Calculated properties

Within PBEsol, HfZrTi2N4 (I-4m2) is found to have a lowest optical phonon frequency at Γ (imaginary shown as negative) of 148.6 cm⁻¹, a 300 K lattice-scattering resistivity in the basal plane of 20.25 μΩ-cm, a phonon contribution to the c-axis resistivity at 300 K of 21.82 μΩ-cm, an electron-phonon coupling parameter of 0.833 and an electronic mean free path at T = 300 K of 3.457 nm.

ε-TiH2 (I4/mmm) was studied in r²SCAN, where its elastic Debye temperature θ<sub>D</sub> equals 439.4 K.

Within PBEsol, tetragonal B<sub>2</sub>AsSb (No. 115) (-2.25% (001) biaxial strain, out-of-plane dimension fixed) is found to have a calculated minimum direct band gap of 0.860 eV.

Within r²SCAN, tetragonal AlBN<sub>2</sub> (No. 115) (remark: doubtful) is found to have a m<sub>h</sub>* (harmonic average over directions) of 0.710 m0.